First-principles data

With r²SCAN, we obtain for ordered Hg$_{0.5}$Zn$_{0.5}$S (Cm) (+3% uniaxial strain parallel to [010]) a harmonic mean of the directional hole effective masses of 0.308 m0, a strain energy per atom of 3.726 meV/atom and a uniaxial stress (+ tensile, − compressive) of 1.762 GPa.
With WC, we obtain for Y2ScAlN4 (R-3m) (remark: doubtful: the gap is so narrow that the bands may be inverted) a harmonic mean of the directional hole effective masses of 0.403 m0.
Calculations on orthorhombic caesium tin bromide (Pnma) with GGA-PBEsol yield a harmonic mean of the directional hole effective masses of 1.098 m0.
Calculations on yttrium scandium aluminum nitride (YSc$_{2}$Al$_{2}$N$_{5}$) (R3m) with r²SCAN yield a harmonic mean of the directional hole effective masses of 0.426 m0.
Calculations on ordered Ga$_{0.5}$Al$_{0.5}$P (P3m1) (uniaxially strained by +1.6% along [0001], zero transverse strain) with BLYP yield a harmonic mean of the directional hole effective masses of 0.257 m0.
With r2SCAN+D3(BJ), we obtain for scandium indium nitride (Sc$_{2}$InN$_{3}$) (P$\bar{3}$m1) (-2% uniaxial strain parallel to [0001]) (remark: doubtful) a harmonic mean of the directional hole effective masses of 0.584 m0.
With PBE+D3(BJ), we obtain for Sc$_{3}$InS$_{3}$Se$_{3}$ (R3m) a harmonic mean of the directional hole effective masses of 0.642 m0.
Calculations on galena (PbS) (Fm-3m) with GGA-PBEsol yield a harmonic mean of the directional hole effective masses of 0.124 m0. Measurements on PbS (Fm-3m) find a hole mass of 0.1 m_e (approximate).
With r²SCAN, we obtain for Na$_{2}$BiSbO$_{6}$ (R3) (under biaxial strain of +0.5% in the (0001) plane) (remark: doubtful) a harmonic mean of the directional hole effective masses of 5.686 m0.
Calculations on natroxalate (NaCO2) (under uniaxial strain of +0.5% in the [010] direction) with GLLB-SC (remark: doubtful: the differences between the cells may be largely numerical noise or rounding) yield a harmonic mean of the directional hole effective masses of 3.024 m0.
With r2SCAN+rVV10, we obtain for Sc$_{4}$GeTe$_{7}$ (P$\bar{3}$m1) a harmonic mean of the directional hole effective masses of 0.403 m0.
With GGA-PBEsol, we obtain for K$_{2}$BiSbTe$_{4}$ (C2/m) (remark: doubtful) a harmonic mean of the directional hole effective masses of 0.802 m0.
With PBEsol+U, we obtain for hafnium tin oxide (HfSn$_{3}$O$_{8}$) (C222) (remark: doubtful) a harmonic mean of the directional hole effective masses of 2.886 m0.
With GGA-PBE, we obtain for calcium lead hafnium oxide (Ca$_{2}$PbHf$_{3}$O$_{9}$) (P4/mmm) a harmonic mean of the directional hole effective masses of 1.681 m0.
Calculations on ordered Si$_{0.625}$Ge$_{0.375}$ (P$\bar{4}$3m) (+2.4% biaxial strain in (111), no Poisson relaxation) with GFN1-xTB (tight binding) (remark: doubtful: the gap is so narrow that the bands may be inverted) yield a harmonic mean of the directional hole effective masses of 0.250 m0.
With GGA-PBE, we obtain for GeTiO$_{3}$ (Amm2) a harmonic mean of the directional hole effective masses of 0.763 m0.